Calculated properties

Q: What does GGA-PBEsol give for TaNbV2O10 in Pm (remark: doubtful: it relaxed to a cell whose proportions differ from the given one's by over 8%)?
A: The mean electron effective mass is 1.41 m_e.

Task: estimate the PW91 result for an In-for-Zn substitution (In_Zn) in Zn4TeSe3 in P-43m (substituted fraction x = 1/16) (remark: doubtful).
Answer: net spin moment of the cell 0.926 μB

Task: estimate the GGA-PBEsol result for a Sb-for-Ti substitution (Sb_Ti) in BaSrTiSnO6 in I-4 (substituted fraction x = 1/4).
Answer: lattice constant a 5.699 Å, lattice constant c 8.145 Å, mean distance from the doped site to its 6 nearest neighbours 2.049 Å and change in volume per atom 2.358 %

Task: estimate the GGA-PBEsol result for an Al-for-Ge substitution (Al_Ge) in 3C-germanium carbide (substituted fraction x = 1/16).
Answer: substitution energy 0.24 eV

Q: What does LDA give for a two-dimensional (2D) nanosheet of NbSeSBr2 in C2/m (2 ML)?
A: The ionization energy is 5.68 eV.

Task: estimate the r²SCAN result for an Al-for-Si substitution (Al_Si) (site 2 of 2) in Ge3Si3N8 in C2 (substituted fraction x = 1/6).
Answer: calculated widest gap near the Fermi level 3.276 eV and calculated gap between filled and empty levels 0.000 eV

Q: What does PW91 give for a N-for-O substitution (N_O) (next to 2 Nb and 1 Ru) in RuNbO4 in Cmmm (substituted fraction x = 1/16)?
A: The density of states within about 0.4 eV of the Fermi level is 0.616 states/eV per atom.

Q: What does r²SCAN+rVV10 give for In2Ga3BN6 in P-6 (remark: doubtful: it includes the strain energy of another functional's geometry)?
A: The energy of mixing from InB2N3 and InGa2N3 in the P63/mcm structure is 85.39 meV/atom.

Task: estimate the GGA-PBEsol result for delta-hafnium nitride(001) (9.1 Å thick film).
Answer: density of states within about 0.2 eV of the Fermi level 0.383 states/eV per atom

Task: estimate the LDA result for a two-dimensional (2D) nanosheet of rhombohedral antimony triiodide in R-3 (layer count 1).
Answer: electron affinity 4.16 eV

Task: estimate the AM05 result for Hg2STe(11-20) in R3m (8.8 Å thick film).
Answer: surface energy 0.16 J/m2

Measurements on Ga2O3 (C2/m) find a formation enthalpy of -256 kcal/mol, or -2.22 eV/atom.
Task: estimate the PBE+D3(BJ) result for Ga2O3 in Pbcn (remark: doubtful: it includes the strain energy of another functional's geometry).
Answer: formation energy -1.85 eV/atom

Task: estimate the GGA-PBE result for FeAlF5(100) in Immm (3.6 Å thick film) (remark: doubtful: it includes the strain energy of another functional's geometry).
Answer: surface energy 0.51 J/m2

Q: What does r²SCAN give for BaSi2 (barium disilicide) in I4_1/amd?
A: The density of states within about 0.4 eV of the Fermi level is 0.294 states/eV per atom.

Q: What does PBE+D3(BJ) give for a Te-for-Se substitution (Te_Se) in Ta2Se in P4/nmm (substituted fraction x = 1/8)?
A: The density of states within about 0.4 eV of the Fermi level is 0.542 states/eV per atom.

Q: What does BLYP give for VNbC2(10-10) in R-3m (4.4 Å thick film)?
A: The work function is 3.89 eV.

Task: estimate the GGA-PBEsol result for a N-for-O substitution (N_O) (site 3 of 6) in TaNbO5 in Pmm2 (5% N doping) (remark: doubtful).
Answer: largest spin moment on one atom 0.521 μB

Task: estimate the PET-OMAD-S+D3(BJ) (machine-learned potential) result for a two-dimensional (2D) nanosheet of Bi2S3 (bismuth sulfide) in R-3m (layer count 1).
Answer: cleavage energy 0.56 J/m2

Task: estimate the GGA-PBE result for SnSiO4 in Cmmm.
Answer: volume 10.2 Å³/atom

Task: estimate the WC result for InAlO3(100) in C2/m (18.9 Å thick film).
Answer: calculated band gap 2.44 eV

Q: What does GGA-PBEsol give for BaCaZrTiO6 in F-43m?
A: The mean electron effective mass is 0.58 m_e.

Task: estimate the WC result for InLiO(110) in P4/mmm (8.3 Å thick film) (remark: doubtful: it includes the strain energy of another functional's geometry).
Answer: surface energy 0.46 J/m2

Task: estimate the GGA-PBE result for Zn substituting for Cu (site 3 of 3) in η2-AlCu in C2/m (1 in 15).
Answer: density of states within about 0.4 eV of the Fermi level 0.203 states/eV per atom

Q: What does HSE03 give for Sc4In3N7 in C2/m?
A: The calculated widest gap near the Fermi level is 2.335 eV and the calculated gap between filled and empty levels is 2.335 eV.

Q: What does PET-OMat-S (machine-learned potential) give for Pb6S5Se in C2/m?
A: The shear modulus (Hill average) is 25.34 GPa, the Young's modulus (Hill average) is 64.81 GPa, the Poisson's ratio (Hill average) is 0.279, the longitudinal speed of sound in a polycrystal is 3.332 km/s, the transverse speed of sound in a polycrystal is 1.845 km/s and the elastic Debye temperature is 202.6 K.

Q: What does rev-vdW-DF2 give for 4H-silicon carbide(10-10) in P6_3mc (5.3 Å film with H-terminated surfaces)?
A: The electron affinity is 2.12 eV.

Task: estimate the GGA-PBEsol result for the (100) surface of PtNiSi2 in Pmn21 (3.5 Å film).
Answer: mean distance to the nearest neighbour 2.358 Å, distance between the film's outermost nuclei 2.616 Å and shortest distance between two atoms 2.358 Å

Q: What does GGA-PBE give for the (11-20) surface of Mg2Sn2As3 in R3m (4.1 Å film)?
A: The surface energy is 0.34 J/m2.

Task: estimate the SevenNet-0 (machine-learned potential) result for InGaAl2SiO8 in Cm.
Answer: bulk modulus 155 GPa

Task: estimate the HSEsol result for HgSnNP(11-20) in P3m1 (7.9 Å thick film).
Answer: calculated band gap 1.27 eV

Q: What does GGA-PBEsol give for TiSiN2O in Cc?
A: The shortest distance between two atoms is 1.647 Å.

Task: estimate the r²SCAN result for the (010) surface of diaspore (HAlO2) in Pnma (7.1 Å film).
Answer: ionization energy 6.82 eV